Calculated properties

At the LAK on r²SCAN geometries level, a Zn atom (bonded to 4 O at 1.93 to 2.03 Å) in amorphous phase of In-Ga-Zn-O with 1:1:2 cation stoichiometry (pristine, quenched model 3) (remark: such values missed their lab check; a learned potential made the glass; the sign means little, as η is near 1) shows a zinc-67 quadrupolar coupling C_Q of -15.3 MHz.
According to CCSD(T)//ωB97X-D3(BJ), dissociative electron capture by gaseous NH2Br to give NHBr + H⁻ (remark: not checked against measurements) has a minimum energy thermochemically required for the reaction at 0 K of 3.23 eV.